First-principles data

We ran PBE+D3(BJ) on WMo3S8 [Imm2] (+1.5% biaxial strain in the (010) plane) and found that its maximum first-shell bond length around molybdenum is 2.418 angstrom and its lattice strain Δd/d_0 of the (010) planes is -0.485 %. When B2 Fe1 Mo1 [Pmc2_1] ((100) plane strained biaxially by -2%) is calculated with GGA-PBEsol, the maximum first-shell bond length around molybdenum is 2.287 angstrom and the lattice strain Δd/d_0 of the (100) planes is 1.609 %. We ran r²SCAN on WMoIrPt [Pmm2] (+2% uniaxial strain along [001]) and found that its maximum first-shell bond length around molybdenum is 2.848 angstrom and its mean transverse strain ε_trans is -0.455 %. When Mo2 Nb1 Se8 W1 [Pmm2] ((010) plane strained biaxially by -1.6%) is calculated with PBE+D3(BJ), the maximum first-shell bond length around molybdenum is 2.525 angstrom and the lattice strain Δd/d_0 of the (010) planes is 0.662 %. We ran GGA-PBE on Ge1 Mo1 Si5 W2 [Cm] (under uniaxial strain of -3% in the [010] direction) and found that its maximum first-shell bond length around molybdenum is 2.717 angstrom and its mean transverse strain ε_trans is 0.483 %. We ran r²SCAN on Mo7 N8 W1 [Cm] ((010) plane strained biaxially by -1.5%) and found that its maximum first-shell bond length around molybdenum is 2.238 angstrom and its lattice strain Δd/d_0 of the (010) planes is 1.624 %. When Mo1 S2 Se2 W1 [Cm] ((100) plane strained biaxially by -1%) is calculated with PBE+D3(BJ), the maximum first-shell bond length around molybdenum is 2.522 angstrom and the lattice strain Δd/d_0 of the (100) planes is 0.382 %. We ran r²SCAN on B19 MoIr (under uniaxial strain of -1% in the [010] direction) and found that its maximum first-shell bond length around molybdenum is 2.796 angstrom and its mean transverse strain ε_trans is 0.207 %. When Mo1 S6 Te2 W3 [Pm] ((001) plane strained biaxially by -0.75%) is calculated with r2SCAN+D3(BJ), the maximum first-shell bond length around molybdenum is 2.697 angstrom and the lattice strain Δd/d_0 of the (001) planes is 0.358 %. When Mo1 Re1 S4 [Cm] ((100) plane strained biaxially by +1%) is calculated with PBE+D3(BJ), the maximum first-shell bond length around molybdenum is 2.451 angstrom and the lattice strain Δd/d_0 of the (100) planes is -0.771 %. We ran GGA-PBE on TaMo6 [Fmmm] (+1% uniaxial strain along [010]) and found that its maximum first-shell bond length around molybdenum is 3.240 angstrom and its mean transverse strain ε_trans is -0.297 %. We ran GGA-PBE on Al1 Mo2 N4 W1 [Cm] ((001) plane strained biaxially by +2.25%) and found that its maximum first-shell bond length around molybdenum is 2.141 angstrom and its lattice strain Δd/d_0 of the (001) planes is -1.406 %.